First-principles data

Q: What does DFT-r2SCAN give for In5 Ni3 Sc2 [Cmc2$_{1}$, No. 36]?
A: The mean Sc Bader volume is 12.4 Å^3, the mean Ni Bader volume is 17.4 Å^3 and the mean In Bader volume is 21.6 Å^3.